DFT results

αII-VO5P, vacancy on the vanadium sublattice (v(V)), defect formation energy minimized over growth conditions by r2SCAN+rVV10 with HSE06 band edges (remark: further charges may be stable) → defect formation energy E^f for a mid-gap Fermi level 7.06 eV
SbPS4 (P-1), Cl on S's site, site 2i at 0.24 0.63 0.66, in the growth that favours it most by r2SCAN+rVV10 with HSE06 band edges → defect formation energy E^f for a mid-gap Fermi level 0.82 eV
HgMgS2 (No. 160), (11-20) slab, terminated by HgMgS2 over HgMgS2 by DFT (r2SCAN) → surface formation energy 0.44 J/m²
sapphire (Al2O3), N-Cu pair (N(O)–Cu(i)) by PBE0 → binding energy Eb ((N(O)-Cu(i))[3+] from N(O)[+] + Cu(i)[2+], energy released on pairing) 0.11 eV, binding energy Eb ((N(O)-Cu(i))[2+] from N(O)[0] + Cu(i)[2+], energy released on pairing) 0.75 eV, binding energy Eb ((N(O)-Cu(i))[+] from N(O)[0] + Cu(i)[+], energy released on pairing) 1.93 eV, binding energy Eb ((N(O)-Cu(i))[0] from N(O)[-] + Cu(i)[+], energy released on pairing) 1.06 eV